Simulation summary

Calculations on gaseous ZrCl3(OCH2CF3) (name: trichloro(2,2,2-trifluoroethoxo)zirconium) with ωB97M-V//ωB97X-D3(BJ) yield a Cl 3p character of the vertically ionized orbital of 50 %, an O 2p character of the vertically ionized orbital of 38 %, a H 1s character of the vertically ionized orbital of 7 % and an rms radius of the hole orbital for vertical ionization of 2.4 Å. With ωB97M-V//ωB97X-D3(BJ), we obtain for gaseous InCl3(thf) (name: trichloro(tetrahydrofuran)indium) a Cl 3p character of the vertically ionized orbital of 93 % and an rms radius of the hole orbital for vertical ionization of 2.3 Å. Calculations on gaseous BCl3(NHMe2) (name: trichloro(dimethylamine)boron) with ωB97M-V//ωB97X-D3(BJ) yield a Cl 3p character of the vertically ionized orbital of 99 % and an rms radius of the hole orbital for vertical ionization of 2.1 Å. Calculations on gaseous TaCl4(OtBu) (name: (tert-butoxo)tetrachlorotantalum) with ωB97M-V//ωB97X-D3(BJ) yield a Cl 3p character of the vertically ionized orbital of 100 % and an rms radius of the hole orbital for vertical ionization of 2.5 Å. With ωB97M-V//ωB97X-D3(BJ), we obtain for gaseous SnCl2(OH) (name: dichloro(hydroxo)tin) a Cl 3p character of the vertically ionized orbital of 30 %, a Sn 5s character of the vertically ionized orbital of 30 %, a Sn 5p character of the vertically ionized orbital of 23 %, an O 2p character of the vertically ionized orbital of 12 %, a contribution from outside the free atoms' occupied shells to the orbital emptied by vertical ionisation of 5 % and an rms radius of the hole orbital for vertical ionization of 2.0 Å. Calculations on gaseous GeCl4(PMe3) (name: tetrachloro(trimethylphosphine)germanium) with ωB97M-V//ωB97X-D3(BJ) yield a Cl 3p character of the vertically ionized orbital of 45 %, a P 3p character of the vertically ionized orbital of 32 %, a C 2p character of the vertically ionized orbital of 7 %, a P 3s character of the vertically ionized orbital of 6 %, a H 1s character of the vertically ionized orbital of 5 % and an rms radius of the hole orbital for vertical ionization of 2.3 Å. With ωB97M-V//ωB97X-D3(BJ), we obtain for gaseous GeCl2(PMe3) (name: dichloro(trimethylphosphine)germanium) a Cl 3p character of the vertically ionized orbital of 29 %, a Ge 4p character of the vertically ionized orbital of 26 %, a Ge 4s character of the vertically ionized orbital of 22 %, a P 3p character of the vertically ionized orbital of 12 %, a C 2p character of the vertically ionized orbital of 4 % and an rms radius of the hole orbital for vertical ionization of 2.1 Å. Calculations on gaseous LaCl3(PH3) (name: trichloro(phosphine)lanthanum) with ωB97M-V//ωB97X-D3(BJ) yield a Cl 3p character of the vertically ionized orbital of 82 %, a P 3p character of the vertically ionized orbital of 11 % and an rms radius of the hole orbital for vertical ionization of 2.8 Å. Calculations on gaseous ScCl3(PH3) (name: trichloro(phosphine)scandium) with ωB97M-V//ωB97X-D3(BJ) yield a Cl 3p character of the vertically ionized orbital of 100 % and an rms radius of the hole orbital for vertical ionization of 2.5 Å. Calculations on gaseous SnCl4(NMe3) (name: tetrachloro(trimethylamine)tin) with ωB97M-V//ωB97X-D3(BJ) yield a Cl 3p character of the vertically ionized orbital of 99 % and an rms radius of the hole orbital for vertical ionization of 1.9 Å. Calculations on gaseous GeCl(OH) (name: chloro(hydroxo)germanium) with ωB97M-V//ωB97X-D3(BJ) yield a Cl 3p character of the vertically ionized orbital of 36 %, a Ge 4s character of the vertically ionized orbital of 29 %, a Ge 4p character of the vertically ionized orbital of 21 %, an O 2p character of the vertically ionized orbital of 9 % and an rms radius of the hole orbital for vertical ionization of 1.9 Å. With ωB97M-V//ωB97X-D3(BJ), we obtain for gaseous AsCl3 (name: arsenic trichloride) a Cl 3p character of the vertically ionized orbital of 63 %, an As 4p character of the vertically ionized orbital of 20 %, an As 4s character of the vertically ionized orbital of 15 % and an rms radius of the hole orbital for vertical ionization of 2.0 Å. With ωB97M-V//ωB97X-D3(BJ), we obtain for gaseous PbCl4 (name: lead tetrachloride) a Cl 3p character of the vertically ionized orbital of 99 % and an rms radius of the hole orbital for vertical ionization of 1.7 Å. Calculations on gaseous ClF2 (name: chlorine difluoride) with ωB97M-V//ωB97X-D3(BJ) yield a Cl 3p character of the vertically ionized orbital of 61 %, a F 2p character of the vertically ionized orbital of 38 % and an rms radius of the hole orbital for vertical ionization of 1.4 Å. Calculations on gaseous IrCl4 (name: iridium tetrachloride) with ωB97M-V//ωB97X-D3(BJ) yield a Cl 3p character of the vertically ionized orbital of 100 % and an rms radius of the hole orbital for vertical ionization of 2.2 Å. With ωB97M-V//ωB97X-D3(BJ), we obtain for gaseous HfCl3(OH) (name: trichloro(hydroxo)hafnium) a Cl 3p character of the vertically ionized orbital of 100 % and an rms radius of the hole orbital for vertical ionization of 2.4 Å.